First-principles data

r2SCAN meta-GGA run on rhombohedral strontium orthoborate (Sr₃(BO₃)₂) [R3̄c, #167], (101̄4) facet finished: surface formation energy = 0.75 J/m^2